## cubic LaH<sub>2</sub>
hybrid DFT (HSE06) results
E<sub>form</sub>: -0.74 eV/atom
measured: formation enthalpy = -49.6 kcal/mol (dissociation pressure)